DFT results

When the (0001) face of PbNiF6 (No. 148) (terminated by a half layer of Ni, with 3 F beneath) is calculated with r2SCAN+U, the shift of the outer Ni atoms toward the vacuum, relative to the slab midplane is -2.46 Å.
We ran HSE06 on a pair made of a phosphorus-for-silicon substitution and a phosphorus-for-silicon substitution in zinc-blende Si0.5Ge0.5 (an ordered alloy) (remark: P_Si–P_Si(0) can rearrange into a lower defect; P_Si–P_Si can rearrange into a lower defect; at or just beyond a band edge in HSE06) and found that its trap level E_t − E_v (+/0) is 1.12 eV and its trap depth E_c − E_t (+/0) is -0.02 eV.